Simulation summary

VASP (PBEsol, Makov-Payne) gives fourfold vacancy beside La in HfO2 at Δμ(O) = −4.15 eV (remark: Fermi level 2 eV below the conduction edge) a formation energy of 2.65 eV.